DFT results

According to a collision-limit estimate on r2SCAN-D4//PBE0-D3(BJ), the gas-phase reaction [Pb(NEtMe)2]2 → 2 Pb(NEtMe)2 (remark: not checked against measurements) has a log10 k_∞ (s⁻¹), upper bound, 200 °C of 5.9, a log10 k_∞ (s⁻¹), upper bound, 300 °C of 8.4 and a log10 k_∞ (s⁻¹), upper bound, 400 °C of 10.1.
According to ωB97X-D3(BJ), gaseous SeBr3⁻ (singlet, anion of: selenium tribromide) has a harmonic frequency 1 of 6 (lowest to highest) of 69 cm-1, a harmonic frequency 2 of 6 (lowest to highest) of 96 cm-1, a harmonic frequency 3 of 6 (lowest to highest) of 100 cm-1, a harmonic frequency 4 of 6 (lowest to highest) of 166 cm-1, a harmonic frequency 5 of 6 (lowest to highest) of 169 cm-1 and a harmonic frequency 6 of 6 (lowest to highest) of 314 cm-1.
According to HSE06 ΔSCF on r2SCAN+rVV10 geometries, a surface O atom (bonded to H, and to S of the adsorbate; accepting an H bond from O, donating an H bond to O; 0.1 Å below the adsorbate-free surface's top heavy atom) beside reacted atomic S (turned into HOS (with OH from the slab, on Al)) on amorphous Al2O3 with a surface OH density of 7.2 nm⁻² (surface coverage 0.90 nm⁻²) (remark: its lab check passed, but had no case like this; one small patch, and a learned potential made the glass; the surface is metastable, as it has a lower form; other products may be lower) has a BE(O 1s) relative to E_vac of the surface prior to adsorption (single-line experimental calibration) of 537.69 eV and an O 1s core-level shift with respect to the substrate line of 1.70 eV.
At the LAK on r2SCAN geometries level, a Zn atom (with a share of the trapped electrons; neighbours O at 1.94, 2.04 and 2.42 Å; nearest metal Ga at 2.49 Å; 1.68 Å from the defect) at an O vacancy (charge 0; the missing O was bonded to 1 Ga and 2 Zn; nearest metals Zn at 1.7 Å, Ga at 1.9 Å, Zn at 2.5 Å, Zn at 3.3 Å and Ga at 3.8 Å) in low-density amorphous InGaZnO4 (5.53 g/cm³) (remark: such values missed their lab check; a learned potential made the glass; it may ionize in a larger cell) shows a ⁶⁷Zn quadrupole coupling constant (C_Q) of 42.9 MHz and an EFG asymmetry parameter η of 0.32.
According to rev-vdW-DF2, the reaction Ru(EtCp)(dmpd)(g) + 14 HCOOH(g) → Ru(s) + 28 CO(g) + 24 H2(g) (dmpd: 2,4-dimethylpentadienyl) (remark: this method missed its lab check, putting depositions too far uphill) has a reaction energy (electronic) of 35.37 eV, a reaction free energy at 200 °C with each gas at 1 bar of 4.66 eV, a reaction free energy at 300 °C with each gas at 1 bar of -0.44 eV and a reaction free energy at 400 °C with each gas at 1 bar of -5.58 eV.
According to B2GP-PLYP-D3(BJ)//ωB97X-D3(BJ), the gas-phase EI fragmentation pathway Se(OH)2 + e⁻ → [Se(OH)]⁺ + OH + 2e⁻ (remark: not checked against measurements) has a thermochemical reaction threshold ΔE(0 K) of 11.89 eV.
According to r2SCAN+rVV10, one Ne atom on free-standing monolayer 1T-HfS2 with one S vacancy in the upper face (in its physisorption well on the way out below) has a height above the sheet's mid-plane of -4.18 Å, a lateral distance from the defect center of 0.04 Å, a Bader charge on Ne of -0.01 e, a minimum guest-to-sheet neon–sulfur distance r_min of 3.50 Å, a largest sheet-atom displacement of 0.01 Å and a M_tot (spin) of 0.00 μB.
According to r2SCAN with HSE06 band edges, zirconium-site sodium in zirconia [Pca2_1] (best-case growth conditions for incorporation, μ_Na = -2.29 eV and μ_Zr = -8.99 eV with the elemental standard states as zero) (remark: not checked against measurements) has an E_f(q = 0, E_F = E_VBM) of 4.82 eV, an E_f(q = -1, E_F = E_VBM) of 5.88 eV, an E_f(q = -2, E_F = E_VBM) of 7.42 eV, an E_f(q = -3, E_F = E_VBM) of 8.67 eV and a formation energy (E_F = E_g/2) of 0.42 eV.
At the HSE06 on r2SCAN geometries level, an In atom (neighbours O at 2.03, 2.12, 2.14, 2.16, 2.26 and 2.59 Å; nearest metal Ga at 3.24 Å; 2.59 Å from the defect) at interstitial H (charge +1; as a hydroxyl; nearest metals In at 2.5 Å, Ga at 2.5 Å, In at 2.6 Å, Ga at 3.0 Å and Ga at 3.0 Å) in amorphous In-Ga-Zn oxide (In:Ga:Zn = 1:2:1) (remark: such values missed their lab check, which had only other elements; a learned potential made the glass; includes a lasting rearrangement of the glass) shows an indium-115 quadrupolar coupling C_Q of -290 MHz and an EFG asymmetry parameter η of 0.55.
At the r2SCAN meta-GGA level, the I1 stacking fault on (0001) in BN [P63mc] shows an expansion normal to the fault plane of -0.02 Å and an electron potential-energy step across the fault, towards the cation face of -0.044 eV.
According to rev-vdW-DF2, parallel-stacked bilayer H-MoTe2 (AbA BcB) (+4% equibiaxial strain, bottom-up stacking notation, uppercase anions) (remark: not checked against measurements) has a VBM relative to the vacuum level above of -4.828 eV and a conduction band minimum relative to the top vacuum level of -4.499 eV.
According to PBE0-D3(BJ)//ωB97X-D3(BJ), fragmentation of a free PbF molecule into atomic lead and the F⁻ anion upon electron capture (remark: not checked against measurements; an atom's spin-orbit lowering may be too small) has a thermochemical reaction threshold ΔE(0 K) of 0.81 eV.
At the RPBE//r2SCAN+rVV10 level, the removal of one surface atom as Ag(g) on initially bare Ag(100), after adsorbing 9.0 Br per nm² (1.33 nm² cell) (remark: not checked against measurements; a rebuilt layer, which a real surface needn't reach; an upper bound) shows a minimum removal energy over the sites sampled, any ligands coming from the surface of 2.94 eV.
According to transition-state theory on optB88-vdW//r2SCAN+rVV10, H2 adsorbed on bare copper(111) (0.88 nm² surface unit cell) (remark: not checked against measurements) has a 150 °C rate constant for desorption as the intact molecule, as log10(k/s⁻¹) of 11.8, a 250 °C rate constant for desorption as the intact molecule, as log10(k/s⁻¹) of 11.7, a 350 °C rate constant for desorption as the intact molecule, as log10(k/s⁻¹) of 11.6 and a 450 °C rate constant for desorption as the intact molecule, as log10(k/s⁻¹) of 11.6.
According to ωB97M-V/SMD//B3LYP-D4, the first intermediate in the aqueous cleavage of the Si-O bond of Si(OH)2-O in the ring Si(OH)2O(SiH2O)3 (a cluster model of SiO2) by water (helped by H3PO4) (3 further explicit waters, etchant at 1 mol/L, associative path; at this point: adduct) has a bond order (Wiberg) of the Si–O linkage to the departing fragment of 0.58, a charge of the central Si in Knizia's intrinsic atomic orbital scheme of 1.86 e and a q_IAO(leaving O) of -1.02 e.
At the transition-state theory on optB88-vdW//r2SCAN+rVV10 level, the reaction [C2H2N3]* + MoO2Cl2 → Cl* + [C2H2N3]MoO2Cl at a full inhibitor layer of 1,2,4-triazole (bound by triazole + OH* → C2H2N3* + H2O; 3.4 per nm²) on amorphous SiO2 with 4.1 OH per nm² (1.45 nm² cell, gas at 10 Pa) (remark: not checked against measurements; one patch of a glass that a learned potential made; the slab has a lower form; with estimated vibrations) shows a log10(k_des/s⁻¹) of the gaseous product at 400 °C of 12.5.
According to r2SCAN+rVV10, Zr(NEtMe)4 adsorbed on bare Pt(111) (associative (non-dissociative) adsorption at 0.60 nm⁻²) has a net Bader charge of the adsorbate of 0.72 e and a Φ(with adsorbate) − Φ(without adsorbate) of -1.60 eV.
At the RPBE//rev-vdW-DF2 level, SiHF/NiSi(111) with mixed Ni/Si termination (remark: the same calculation in rev-vdW-DF2 missed its lab check) shows an E_form (ref. HF(g), SiH4(g), H2(g)) of -1.46 eV.
According to transition-state theory on rev-vdW-DF2//r2SCAN+rVV10, the reaction [C4H10O3P]* + Ru(chd)(CO)3 → [C4H10O3P]Ru(chd)(CO)2* + CO (Ru(chd)(CO)3 = tricarbonyl(1,3-cyclohexadiene)ruthenium) at a full inhibitor layer of butylphosphonic acid (bound by BuPO3H2 → PC4H10O3* + ½ H2; 5.6 per nm²), less one molecule per cell, on TiN (100), bare (1.78 nm² supercell, gas pressure 10 Pa) (remark: not checked against measurements; from a constrained structure, not a true saddle; the final products' energy is unknown; with estimated vibrations) has a common logarithm of the net per-site reaction rate in s⁻¹ at 150 °C, competition from other reactions ignored of -52.8, a common logarithm of the net per-site reaction rate in s⁻¹ at 250 °C, competition from other reactions ignored of -43.3 and a common logarithm of the net per-site reaction rate in s⁻¹ at 350 °C, competition from other reactions ignored of -36.8.
According to r2SCAN+rVV10, the reaction Zr(NMe2)4 → Zr(NMe2)3* + NMe2* (Zr(NMe2)4 = tetrakis(dimethylamido)zirconium) on bare molybdenum(110) (1.12 nm² surface unit cell) (remark: this method missed its lab check on barriers; a higher saddle may lie on the way) has a transition-state energy relative to the separated reactants of -3.42 eV.
According to r2SCAN+rVV10, wurtzite ZnO with Li on 25% of the cation sites and In on 25% of the cation sites (stress-free, one quasi-random Zn24Li12In12O48 cell) has an ECN of O of 3.9 and a mean bond length at O sites of 1.995 Å.
At the r2SCAN+rVV10 level, the reaction Si-O + HF → Si-F + H-O of one molecule with one Si-O bond in organosilica glass (SiCOH) with equimolar CH3 and Si (model composition Si22C22O33H66) (averaged over 3 representative bonds) (remark: this method missed its lab check on reaction energies; the glass is a bond-switching model) shows a reaction energy ΔE referenced to the isolated molecule and the bare glass, negative if favorable of -0.43 eV.
At the r2SCAN meta-GGA level, an H atom (neighbours Ga at 1.61 Å (which has 3 O), Zn at 1.85 Å (4 O); nearest O at 2.41 and 2.73 Å) at an O vacancy holding one H (charge 0; as H on metal; the missing O was bonded to 2 Ga and 1 Zn; nearest metals Ga at 1.6 Å, Ga at 1.8 Å, Zn at 2.2 Å, Ga at 2.9 Å and Ga at 3.1 Å) in Ga-Zn-O in the amorphous phase (Ga:Zn at. ratio 5:1) (remark: a learned potential made the glass; it may ionize in a larger cell; this form is never the stable one in HSE06) shows a local s spin magnetization inside the PAW sphere of 0.052 electrons.
According to r2SCAN on HSE06 geometries, Cr on Ga's site in β-Ga2O3 [C2/m] (charge 0, spin 3/2, on the Ga site with 6 O at a mean 2.00 Å, about Cs symmetry, nucleus: Ga with 6 O at 1.94 to 2.09 Å, 3.04 Å from the atom with the most spin, mean of 2 alike) has a nuclear quadrupole coupling constant (NQCC) of gallium-69 of 10.7 MHz and a net unpaired spin inside the atomic Voronoi polyhedron of 0.005 electrons.